Within DFT-r2SCAN, the (101) surface of HfRhCu2 (space group I4/mmm) (ending in half a plane of Hf over Cu) is found to have a surface energy of 2.33 J/m2. Within DFT-r2SCAN, the (001) surface of Zr2CoH5 (zirconium cobalt hydride) (space group P4/ncc) (terminated by CoH (out of CoH2), with 4 H beneath) is found to have a surface energy of 1.46 J/m2. The (101) surface of LaCo2B2 (lanthanum cobalt boride) (space group I4/mmm) (B-terminated, with Co beneath) was studied in DFT-r2SCAN, where its surface energy equals 2.28 J/m2. The (001) surface of YAu2GaAl (space group P4/nmm) (ending in half a plane of Au over Ga) was studied in DFT-r2SCAN, where its surface energy equals 1.13 J/m2. Within r2SCAN+rVV10, the (010) surface of Tl4Nb2S11 (thallium niobium sulfide) (space group P-1) (S-terminated, with Tl, S, S, S, Nb and S beneath) is found to have a surface energy of 0.29 J/m2. the (011) Ba2SiTe2Se2 surface (space group P21/m) (BaTe-terminated, with Se beneath) was studied in r2SCAN+rVV10, where its surface energy equals 0.39 J/m2. The (0001) surface of Zr3NbC4 (zirconium niobium carbide) (space group R-3m) (terminated by half a layer of Nb, with C beneath) was studied in DFT-r2SCAN, where its surface energy equals 3.84 J/m2. The (110) surface of K3Ag2F7 (potassium silver fluoride) (space group Ccce) (F-terminated, with F, K and F beneath) was studied in DFT-r2SCAN, where its surface energy equals 0.38 J/m2. the (121) intermetallic VAu4 surface (space group I4/m) (VAu4-terminated, with VAu4 beneath) was studied in DFT-r2SCAN, where its surface energy equals 1.08 J/m2. The (103) surface of ZrNb2C2 (zirconium niobium carbide) (space group Immm) (Nb-terminated, with ZrC2 beneath) was studied in DFT-r2SCAN, where its surface energy equals 2.15 J/m2. The (11-20) surface of dehydrated dioptase (copper metasilicate) (terminated by 2 O, with Si beneath) was studied in DFT-r2SCAN, where its surface energy equals 1.01 J/m2. Within DFT-r2SCAN, the (102) surface of BiCuOTe (bismuth copper oxytelluride) (space group P4/nmm) (CuO-terminated, with Te beneath) is found to have a surface energy of 0.33 J/m2. Within DFT-r2SCAN, the (101) surface of YCo4B4 (space group P42/nmc) (ending in half a plane of Y2B2 over Co) is found to have a surface energy of 2.71 J/m2. The (001) surface of Y6RhTe2 (yttrium rhodium telluride) (space group Pnma) (Te-terminated, with Y and Y beneath) was studied in r2SCAN+rVV10, where its surface energy equals 1.00 J/m2. Within DFT-r2SCAN, the (100) surface of Hf2GaSb3 (hafnium gallium antimonide) (space group P-4m2) (terminated by half a layer of HfGaSb, with HfSb2 beneath) is found to have a surface energy of 1.25 J/m2. The (0001) surface of Zr10Si7 (zirconium silicide) (space group P-31m) (terminated by half a layer of Zr, with Zr3Si3 beneath) was studied in DFT-r2SCAN, where its surface energy equals 1.76 J/m2. Within r2SCAN+rVV10, the (10-10) surface of Cs2CeCl6 (space group P-3m1) (ending in CsCl over 2 Cl) is found to have a surface energy of 0.20 J/m2. Within r2SCAN+rVV10, the (010) La2Se2S surface (space group Cmc21) (Se-terminated, with La beneath) is found to have a surface energy of 0.90 J/m2. The (100) surface of CoS2 (space group Pa-3) (ending in S over Co) was studied in DFT-r2SCAN, where its surface energy equals 0.52 J/m2. the (010) YBa4SbO8 surface (space group Cmmm) (O-terminated, with Ba2O beneath) was studied in DFT-r2SCAN, where its surface energy equals 0.62 J/m2. The (100) surface of Ca2P2Se6 (space group P21/c) (ending in Se over Se and Ca) was studied in DFT-r2SCAN, where its surface energy equals 0.25 J/m2. Within DFT-r2SCAN, the (011) indium vanadate-III surface (terminated by 2 O, with 2 O and V beneath) is found to have a surface energy of 0.76 J/m2. The (100) surface of Al2HfO5 (aluminum hafnium oxide) (space group Cmcm) (Al2HfO5-terminated, with Al2HfO5 beneath) was studied in DFT-r2SCAN, where its surface energy equals 1.41 J/m2. Within r2SCAN+U, the (100) surface of BaFeF4 (barium iron fluoride) (space group Cmc21) (BaFeF4-terminated, with BaFeF4 beneath) is found to have a surface energy of 0.57 J/m2.